Computed values

With r2SCAN+rVV10, we obtain for Ra4SnI4 [C2/m] a Sn-site V_zz of 2.21 ×10²¹ V/m² and an EFG asymmetry (Sn) of 0.78.

With DFT-r2SCAN, we obtain for Pd5CaSi2 [Immm] a Ca-site V_zz of -1.07 ×10²¹ V/m², an EFG asymmetry (Ca) of 0.97, a Ca quadrupolar coupling constant C_Q (absolute value) of 1.06 MHz, a highest Ca NQR frequency of 0.204 MHz, a Si-site V_zz of 3.27 ×10²¹ V/m² and an EFG asymmetry (Si) of 0.13.